compound	space group	case	theory	remark	total magnetic moment per atom [μB per atom]	expt.
ordered MnS0.5Te0.5	Cm, No. 8	-	r2SCAN+rVV10	-	2.5	-
vanadium diselenide (VSe2)	-	2D form	WC	-	0.3	-
vanadium dioxide (VO2)	I4/m, No. 87	-	LAK	-	0.3	-
MnFe2Co2Ni7	Pmmm, No. 47	-1% (001) biaxial strain	PBE	-	1.3	-
La2TiCoO6	Fm-3m, No. 225	-	PBEsol	-	0.1	-
Mn2FeVO6	P4/mmm, No. 123	-	r²SCAN	-	1.3	-
V2AlO4	I41/amd, No. 141	-1.5% biaxial strain in (001), no Poisson relaxation	PBE	-	0.0	-
CoCu	P-6m2, No. 187	+2.25% biaxial strain in (10-10), no Poisson relaxation	PBE	-	0.8	-
SnCoO2	Pmmm	-	MS2	-	0.0	-
Li2MnO2	Immm, No. 71	-	HSEsol	not the ground state; doubtful: the run may have ended in a false, metastable or unconverged electronic or spin state	0.6	-
Li8VO6	R-3	at 2.5 GPa	LAK	-	0.1	-
CoMo	P-6m2	-	PBEsol	-	0.2	-
LiMn6Ag2F18	P321, No. 150	-	r²SCAN	-	1.0	-
Cs3CuF5	P4/mbm, No. 127	+3% [110] uniaxial strain, lateral dimensions fixed	r²SCAN	-	0.1	-
KLaRu2O6	I-42m	+0.75% biaxial strain in the (001) plane	r²SCAN	-	0.4	-
O3-type sodium chromium disulfide	-	-3% biaxial strain in (0001), no Poisson relaxation	B3LYP	-	0.8	-
V2MoP12	C2/c, No. 15	-	PBE	-	0.0	-
MnFe3P4O16	Pm, No. 6	-	r²SCAN	-	0.0	-
Gd2O3	Ia-3	-	PBEsol+U	-	2.8	-
Fe3Co2Mn	P-3m1, No. 164	at the lattice parameters of Fe3Co2Pt	PBEsol	-	2.2	-
Ba2Mg17Co4	I-42m, No. 121	-	PBE	-	0.0	-
V3SiO8	I222, No. 23	-	r²SCAN	-	0.2	-
FeCoMnNi	Pmmm	-	PBEsol	-	1.0	FeCoMnNi (fcc, Fm-3m): saturation moment per atom = 0.19 μB (as-cast, not at 0 K)
CsAgVF6	Imma, No. 74	-	PBE+U	-	0.1	-
Ca4Mn3O10	I4/mmm, No. 139	-	r²SCAN	-	0.2	-
HgNiC2O6	R-3, No. 148	-	r²SCAN	-	0.2	-
EuSrO2	Pm	-	PBE	-	1.7	-
Mn3PtNi2Sb3	P3m1, No. 156	-1% (0001) biaxial strain	PBEsol	-	1.3	-
MnFe2PdNi8	Pmmm, No. 47	-	r²SCAN	-	1.3	-
Li7Mn4CoO12	C2	+2% biaxial strain in the (001) plane	PBEsol	not the ground state	0.6	-
SrCa2Co2O6	I4/mmm, No. 139	-	r²SCAN	-	0.0	-
CdCoO2	P-4m2	-	PBEsol	not the ground state	0.8	-